Calculated properties

CaRhGa6 (P4/mmm); r2SCAN; Rh 4d orbital occupancy per atom: 8.4; Rh 4d-band center vs. EF (occupied states): -2.73 eV; Ga 4s orbital occupancy per atom: 1.1; Ga 4s-band center vs. EF (occupied states): -6.74 eV; Ga 4p orbital occupancy per atom: 2.2; Ga 4p-band center vs. EF (occupied states): -3.56 eV
Cu4Au5Ga2 (C2/m); r2SCAN; Ga 4p orbital occupancy per atom: 2.5; Ga 4p-band center vs. EF (occupied states): -4.33 eV
C13H8Br3CuN2O (Pc); r²SCAN+rVV10; N 2p orbital occupancy per atom: 3.8; centre of gravity of the occupied N 2p states with respect to the top of the valence band: -6.52 eV; H 1s orbital occupancy per atom: 0.6; centre of gravity of the occupied H 1s states with respect to the top of the valence band: -7.43 eV; Cu 3d orbital occupancy per atom: 9.8; centre of gravity of the occupied Cu 3d states with respect to the top of the valence band: -1.05 eV
Eu2Mo3O10(SeO3)2·H2O (P21/m); r2SCAN; Eu 5d orbital occupancy per atom: 1.1; Eu 5d-band center vs. EF (occupied states): -3.69 eV; Eu 4f orbital occupancy per atom: 6.2; Eu 4f-band center vs. EF (occupied states): -1.28 eV; Mo 4d orbital occupancy per atom: 3.3; Mo 4d-band center vs. EF (occupied states): -4.76 eV
α-Zn2P2O7; r2SCAN; Zn 3d orbital occupancy per atom: 10; centre of gravity of the occupied Zn 3d states with respect to the top of the valence band: -4.05 eV; P 3p orbital occupancy per atom: 1.1; centre of gravity of the occupied P 3p states with respect to the top of the valence band: -5.77 eV; O 2p orbital occupancy per atom: 5.1; centre of gravity of the occupied O 2p states with respect to the top of the valence band: -3.38 eV
TiCuGe (P-62m); r2SCAN; Ti 3d orbital occupancy per atom: 3.0; Ti 3d-band center vs. EF (occupied states): -1.96 eV; Cu 3d orbital occupancy per atom: 9.7; Cu 3d-band center vs. EF (occupied states): -3.97 eV; Ge 4s orbital occupancy per atom: 1.4; Ge 4s-band center vs. EF (occupied states): -9.75 eV
Zn2VO(PO4)2 (I4cm); r²SCAN+U; Zn 3d orbital occupancy per atom: 9.9; centre of gravity of the occupied Zn 3d states with respect to the top of the valence band: -4.95 eV; V 3d orbital occupancy per atom: 3.0; centre of gravity of the occupied V 3d states with respect to the top of the valence band: -2.79 eV; P 3p orbital occupancy per atom: 1.0; centre of gravity of the occupied P 3p states with respect to the top of the valence band: -6.30 eV
Cu2HgI3Br (Cm); r²SCAN+rVV10; Br 4p orbital occupancy per atom: 5.6; centre of gravity of the occupied Br 4p states with respect to the top of the valence band: -3.64 eV
ZrTiCr2Fe2 (Cm); r2SCAN; Fe 3d orbital occupancy per atom: 6.7; Fe 3d-band center vs. EF (occupied states): -2.49 eV
La2Y2CSb2 (I4/mmm); r²SCAN+rVV10; Sb 5s orbital occupancy per atom: 1.5; Sb 5s-band center vs. EF (occupied states): -9.74 eV; Sb 5p orbital occupancy per atom: 3.8; Sb 5p-band center vs. EF (occupied states): -2.97 eV
Na2RhO3 (C2/m); r2SCAN; Rh 4d orbital occupancy per atom: 7.0; Rh 4d-band center vs. EF (occupied states): -3.32 eV; O 2p orbital occupancy per atom: 5.0; O 2p-band center vs. EF (occupied states): -3.62 eV
Hf4NbSn3 (I4/mcm); r2SCAN; Sn 5p orbital occupancy per atom: 3.0; Sn 5p-band center vs. EF (occupied states): -3.19 eV
Sr5In2Ga (Pbam); r2SCAN; In 5s orbital occupancy per atom: 1.7; In 5s-band center vs. EF (occupied states): -5.07 eV; In 5p orbital occupancy per atom: 3.1; In 5p-band center vs. EF (occupied states): -0.97 eV; Ga 4s orbital occupancy per atom: 1.7; Ga 4s-band center vs. EF (occupied states): -5.73 eV
Tl3In3SnI8 (R-3m); r²SCAN+rVV10; Tl 6s orbital occupancy per atom: 2.0; centre of gravity of the occupied Tl 6s states with respect to the top of the valence band: -4.76 eV; Tl 6p orbital occupancy per atom: 1.0; In 5s orbital occupancy per atom: 1.9; centre of gravity of the occupied In 5s states with respect to the top of the valence band: -3.01 eV; In 5p orbital occupancy per atom: 1.0
BaFe2I8 (C2/m); r²SCAN+U+rVV10; Ba 5p orbital occupancy per atom: 6.0; centre of gravity of the occupied Ba 5p states with respect to the top of the valence band: -12.75 eV; Fe 3d orbital occupancy per atom: 6.1; centre of gravity of the occupied Fe 3d states with respect to the top of the valence band: -5.45 eV; I 5p orbital occupancy per atom: 5.5; centre of gravity of the occupied I 5p states with respect to the top of the valence band: -1.40 eV
CsHg (P-1); r2SCAN; Cs 5p orbital occupancy per atom: 6.0; Cs 5p-band center vs. EF (occupied states): -10.79 eV; Hg 5d orbital occupancy per atom: 10; Hg 5d-band center vs. EF (occupied states): -7.63 eV
K2Hf3OF12 (R-3m); r2SCAN; K 3p orbital occupancy per atom: 6.0; centre of gravity of the occupied K 3p states with respect to the top of the valence band: -9.38 eV; Hf 5d orbital occupancy per atom: 1.4; centre of gravity of the occupied Hf 5d states with respect to the top of the valence band: -3.19 eV; O 2p orbital occupancy per atom: 4.9; centre of gravity of the occupied O 2p states with respect to the top of the valence band: -0.99 eV
RbPbNbS4 (P21/m); r²SCAN+rVV10; Rb 4p orbital occupancy per atom: 6.0; centre of gravity of the occupied Rb 4p states with respect to the top of the valence band: -9.90 eV; Pb 6s orbital occupancy per atom: 2.0; centre of gravity of the occupied Pb 6s states with respect to the top of the valence band: -6.48 eV; Pb 6p orbital occupancy per atom: 1.4; Nb 4d orbital occupancy per atom: 3.9
K2CdSiO4 (Pca21); r2SCAN; O 2p orbital occupancy per atom: 5.3; centre of gravity of the occupied O 2p states with respect to the top of the valence band: -1.81 eV
Mg4Cu2In5 (P2/m); r2SCAN; Cu 3d orbital occupancy per atom: 9.8; Cu 3d-band center vs. EF (occupied states): -3.38 eV; In 5s orbital occupancy per atom: 1.4; In 5s-band center vs. EF (occupied states): -5.40 eV; In 5p orbital occupancy per atom: 2.5; In 5p-band center vs. EF (occupied states): -3.13 eV
Ba3CrU2O9 (Cm); r²SCAN+U; U 5f orbital occupancy per atom: 2.7; centre of gravity of the occupied U 5f states with respect to the top of the valence band: -2.44 eV; O 2p orbital occupancy per atom: 4.9; centre of gravity of the occupied O 2p states with respect to the top of the valence band: -4.53 eV
La4RhZn (F-43m); r2SCAN; La 5d orbital occupancy per atom: 2.3; La 5d-band center vs. EF (occupied states): -1.44 eV; La 4f orbital occupancy per atom: 0.1; La 4f-band center vs. EF (occupied states): -1.45 eV; Rh 4d orbital occupancy per atom: 8.3; Rh 4d-band center vs. EF (occupied states): -2.77 eV
Ta2Pd9Te (P4/mmm); r2SCAN; Te 5p orbital occupancy per atom: 4.2; Te 5p-band center vs. EF (occupied states): -4.26 eV
Sr2IrCu3Ga4 (P-4m2); r2SCAN; Ga 4p orbital occupancy per atom: 2.5; Ga 4p-band center vs. EF (occupied states): -2.65 eV